Mn2Au3Al (P4mm)
functional: MACE-MPA-0 (machine-learned potential)
bulk modulus: 106 GPa

CaPdBi (F-43m)
functional: r2SCAN-L
calculated band-gap energy: 0.0 eV

Pt2Ni5Ga2 (001) (C2/m), 11.0 Å thick film
functional: PET-OMat-S (machine-learned potential)
γ_surf: 1.5 J m-2

Sc2Ti2Sn2O (I4/mmm), neutral N_i defect, supercell size: 35 atoms
functional: PBEsol
mean density of states in a window of roughly ±0.4 eV centred on EF: 0.748 states/eV per atom

ordered AlAs0.5Sb0.5 (I-42d), Ga_Al defect, x_Ga = 12.5%
functional: r2SCAN
calculated largest energy gap near the Fermi level: 1.503 eV
calculated HOMO-LUMO energy gap ΔEHL: 1.503 eV

CaMg3Ti4O12 (Pm)
functional: HSE06
D_calc: 4.053 g cm⁻³
average distance from each atom to its closest neighbor: 1.942 Å
unit cell dimension a: 5.141 Å
b: 7.452 Å
c: 5.310 Å
interaxial angle β in the conventional cell: 91.00 °

VPt4Pd2 (110) (C2/m), 10.5 Å thick film
functional: rev-vdW-DF2
mean density of states in a window of roughly ±0.2 eV centred on EF: 0.923 states/eV per atom

TaNbMoMn (110) (P4mm), 8.8 Å thick film
functional: r2SCAN
remark: doubtful: the cells may be in different spin or electronic states, so their differences needn't come from the stated change
γ_surf: 2.8 J m-2

SnGe6SeS4Te2 (Imm2)
functional: PBEsol
volume per atom: 23 Å^3/atom

HfTa2Nb2, (0001) surface slab, around 10 Å in thickness, indices relative to the ordered structure's axes, outermost Ta exchanged for Mo
functional: PBEsol
average distance from each atom to its closest neighbor: 2.652 Å
thickness excluding van der Waals radii: 7.605 Å
nearest-neighbor distance between a substituted site and the rest of the film: 2.445 Å

Ti4O5 (I4/m), C substituting for O (5-fold site), 1 in 20
functional: r2SCAN+D3(BJ)
mean density of states in a window of roughly ±0.4 eV centred on EF: 0.403 states/eV per atom

Pd3Se4 (R-3m), neutral v_Se defect (site 2 of 2), supercell size: 28 atoms
functional: r2SCAN+rVV10
mean outward relaxation of the nearest neighbours around the defect: -0.008 Å
greatest distance moved by any host atom: 1.088 Å